Calculated properties

Cd2SeTe in P-4m2, neutral Cd-on-Te antisite, 32-atom cell, from the pure elements | PET-OMAD-S+D3(BJ) (machine-learned potential) | defect formation energy 2.14 eV
ordered Hf<sub>0.5</sub>Zr<sub>0.5</sub>TaO<sub>4</sub> in Pm, neutral tantalum vacancy (site 1 of 2), 24-atom simulation cell, with respect to the elemental phases | r2SCAN | defect formation energy 2.29 eV
HfSn2GeO8 in Cmm2, neutral O vacancy (site 1 of 4), 24-atom cell, from the pure elements | LDA | defect formation energy 4.55 eV
Li3As in Fm-3m, neutral As vacancy, 64-atom cell, Li-rich | PW91 (remark: doubtful: it includes the strain energy of another functional's geometry) | defect formation energy 1.25 eV